formula & functional & remark & nearest-neighbor Si–Te distance in charge state -1 [Å] & Bader charge of the Si atom in charge state -1 [e] & nearest-neighbor Si–Te distance in charge state -2 [Å] & Bader charge of the Si atom in charge state -2 [e] \\
\hline
Mo-site Si in free-standing 2H-MoTe$_2$ single layer & HSE06 & such sites, shapes and spins missed their lab check & 2.60 & 0.67 & 2.59 & 0.70 \\